Q: What does optB88-vdW give for Sr₂PtH₄ in I4/mmm, tetragonal (-2% biaxial strain in the (001) plane)?
A: The E_strain is 3.767 meV per atom and the direction-averaged in-plane stress σ_ip (positive for tension) is -2.087 GPa.